First-principles data

Hf2Pt2Co2ZnGa (space group P-4m2), at 3 GPa by PBEsol -> density of states within about 0.2 eV of the Fermi level 0.650 states/eV per atom, spin polarisation near the Fermi level -20.87 %, largest spin moment on one atom 0.929 μB